Computed values

Compound & Space group & Case & Method & Remark & Result \\
\hline
monoclinic MgSe$_{2}$ & C2/m, no. 12 & (010) slab, 8.9 Å film & HSE06 & doubtful: it includes the strain energy of another functional's geometry & surface energy σ 0.47 J/m^2 \\
Mg3Zn3S5Se & Cm & (010) surface, 11.8 Å film & HSE12 & doubtful: it includes the strain energy of another functional's geometry & surface energy σ 0.55 J/m^2 \\
tetragonal AlLa$_{5}$Se$_{8}$ & I-4, no. 82 & - & HSE06 & doubtful & theoretical largest spacing between adjacent energy levels near the Fermi level 0.875 eV \\
Ru2Pt2NiAl5 & P4/mmm & (110) surface, 6.4 Å film & HSE06 & doubtful: it includes the strain energy of another functional's geometry & surface energy σ 1.82 J/m^2 \\